Simulation summary

crystal & space group & theory & result & observed \\
\hline
Fe$_8$Ga & C2/m & r2SCAN & density 8.00 g/cm³; energy above competing phases 0 meV/atom; cohesive energy 4.52 eV/atom; states at Fermi level 0.42 per eV per atom & - \\
Y$_6$Ni$_{23}$ & R3m & r2SCAN & density 7.75 g/cm³; energy above competing phases 38 meV/atom; cohesive energy 4.83 eV/atom; states at Fermi level 0.73 per eV per atom & - \\
ReAu$_5$Bi$_3$Sb$_9$ & P$\bar{3}$ & r2SCAN & density 10.46 g/cm³; energy above competing phases 58 meV/atom; cohesive energy 3.01 eV/atom; states at Fermi level 0.41 per eV per atom & - \\
Cu$_6$Te$_3$S & P222 & r²SCAN+rVV10 & density 7.18 g/cm³; cohesive energy 3.58 eV/atom; states at Fermi level 0.368 per eV per atom & - \\
RbK2NaMg6Sn2O12 & C2/m & r²SCAN+rVV10 & density 4.53 g/cm³; energy above competing phases 61 meV/atom; cohesive energy 4.72 eV/atom & - \\
W$_2$Ni$_3$Si & R$\bar{3}$m & r2SCAN & density 13.18 g/cm³; energy above competing phases -19 meV/atom; cohesive energy 6.07 eV/atom; states at Fermi level 0.56 per eV per atom & - \\
In2SbTe & R3m & r²SCAN+rVV10 & density 5.72 g/cm³; energy above competing phases 68 meV/atom; cohesive energy 2.90 eV/atom & - \\
MgPdSi & Pnma & r2SCAN & density 5.47 g/cm³; energy above competing phases 16 meV/atom; cohesive energy 4.04 eV/atom; states at Fermi level 0.34 per eV per atom & - \\
fcc Tl & - & r2SCAN & density 11.39 g/cm³; cohesive energy 2.07 eV/atom; states at Fermi level 0.593 per eV per atom & Tl (P63/mmc): cohesive energy = 182.21 kJ/mol (atomisation enthalpy at 298 K, from standard state); Tl (hcp, P63/mmc): density = 11.87 g/cm³ \\
Hf$_4$Ru$_3$Rh & Im$\bar{3}$m & r2SCAN & density 13.74 g/cm³; cohesive energy 7.08 eV/atom; states at Fermi level 0.486 per eV per atom & - \\
Y$_2$Sc$_3$RuSn$_2$ & P4/mmm & r2SCAN & density 5.54 g/cm³; energy above competing phases -20 meV/atom; cohesive energy 4.90 eV/atom; states at Fermi level 0.47 per eV per atom & - \\
PdAsP & P2$_1$3 & r2SCAN & density 6.92 g/cm³; energy above competing phases 47 meV/atom; cohesive energy 3.83 eV/atom; states at Fermi level 0.05 per eV per atom & - \\
CdRh$_2$S$_4$ & Fd$\bar{3}$m & r²SCAN+rVV10 & density 5.65 g/cm³; energy above competing phases 4 meV/atom; cohesive energy 4.29 eV/atom & - \\
OsRe$_2$I$_9$ & P2$_1$/m & r²SCAN+rVV10 & density 6.51 g/cm³; energy above competing phases 59 meV/atom; cohesive energy 3.13 eV/atom & - \\
Pd$_3$PtAs$_8$ & P2$_1$/c & r²SCAN+rVV10 & density 8.56 g/cm³; energy above competing phases 0 meV/atom; cohesive energy 4.08 eV/atom; states at Fermi level 0.06 per eV per atom & - \\
LiMgSn2Ta3WO16 & P-421m & r2SCAN & density 7.52 g/cm³; energy above competing phases 21 meV/atom; cohesive energy 6.26 eV/atom & - \\
Ba$_2$AgO$_3$ & Cmcm & r2SCAN & density 6.53 g/cm³; energy above competing phases -46 meV/atom; cohesive energy 4.62 eV/atom & - \\
Ag$_2$MgO$_4$ & I4$_1$/a & r2SCAN & density 6.34 g/cm³; energy above competing phases 89 meV/atom; cohesive energy 3.53 eV/atom & - \\
Cu$_2$WTe$_2$Se$_2$ & Fmm2 & r2SCAN & density 6.34 g/cm³; energy above competing phases 69 meV/atom; cohesive energy 3.87 eV/atom & - \\
TlZr$_3$Te$_2$ & P4/mmm & r2SCAN & density 7.66 g/cm³; energy above competing phases 102 meV/atom; cohesive energy 4.59 eV/atom; states at Fermi level 0.74 per eV per atom & - \\
FeAlO$_3$ & C2/m & r²SCAN+U & density 4.18 g/cm³; energy above competing phases 49 meV/atom & - \\
Ti$_4$Al$_3$Bi & P4/nmm & r²SCAN+rVV10 & density 5.31 g/cm³; energy above competing phases 113 meV/atom; cohesive energy 4.47 eV/atom; states at Fermi level 0.58 per eV per atom & - \\
KRh$_6$B$_3$ & P$\bar{6}$2m & r2SCAN & density 6.76 g/cm³; energy above competing phases 261 meV/atom; cohesive energy 5.21 eV/atom; states at Fermi level 0.42 per eV per atom & - \\
ScTiN & P-3m1 & r2SCAN & density 4.19 g/cm³; cohesive energy 5.89 eV/atom; states at Fermi level 0.605 per eV per atom & - \\